Calculated properties

Within DFT (r2SCAN), CdMg3S3Te in P3m1 ((0001) biaxial strain, ε = -1%) is found to have an orientationally averaged effective hole mass (harmonic average) of 0.481 m_e, a strain energy of 1.607 meV per atom and a mean in-plane stress σ_∥ (positive = tensile) of -0.930 GPa.
Within DFT (LDA), SnSi3O8 in C2/m is found to have an orientationally averaged effective hole mass (harmonic average) of 1.296 m_e.
Pb4SSeTe2 in Pmm2 was studied in LDA (VWN), where its orientationally averaged effective hole mass (harmonic average) equals 0.114 m_e.
scandium orthotantalate (ScTaO4) in P-4m2 (cell parameters taken from VTaO4) was studied in PW91, where its orientationally averaged effective hole mass (harmonic average) equals 1.092 m_e.
Cu2TaNbO6 in R3 was studied in PBE+U (remark: doubtful), where its orientationally averaged effective hole mass (harmonic average) equals 2.572 m_e.
Within DFT-PBE, orthorhombic magnesium silicon nitride in Pna2_1 ((010) biaxial strain, ε = +1%) is found to have an orientationally averaged effective hole mass (harmonic average) of 1.458 m_e, a strain energy of 1.850 meV per atom and a mean in-plane stress σ_∥ (positive = tensile) of 2.857 GPa.
InSc2BN4 in Cm (+0.75% biaxial strain in the (010) plane) was studied in DFT-PBEsol (remark: doubtful), where its orientationally averaged effective hole mass (harmonic average) equals 1.169 m_e.
NaSbHf2O6 in I-42m was studied in DFT-PBEsol, where its orientationally averaged effective hole mass (harmonic average) equals 1.666 m_e.
Within DFT (r2SCAN), Ba3ZrTi2O9 in Pmm2 (at p = 16 GPa) (remark: doubtful) is found to have an orientationally averaged effective hole mass (harmonic average) of 1.242 m_e.
W2Mo2S7Se in Pm was studied in GFN1-xTB (tight binding) (remark: doubtful: it relaxed to a cell whose proportions differ from the given one's by over 8%), where its orientationally averaged effective hole mass (harmonic average) equals 0.912 m_e.
galena (PbS) in Fm-3m (+2.4% uniaxial strain along [001], other dimensions held) was studied in GLLB-SC, where its orientationally averaged effective hole mass (harmonic average) equals 0.185 m_e. In experiments on unstrained PbS (halite, Fm-3m), the hole mass is 0.1 m_e (density-of-states).
manganese metagermanate (MnGeO3) in R3c was studied in mBJ (remark: not the ground state), where its orientationally averaged effective hole mass (harmonic average) equals 4.818 m_e and its maximum spin magnetic moment on a single atom equals 4.539 Bohr magnetons. Experiment gives MnGeO3 (orthorhombic, Pbca) an ordered moment of 4.37 μB (for Mn, 1.1 K, Mn I site).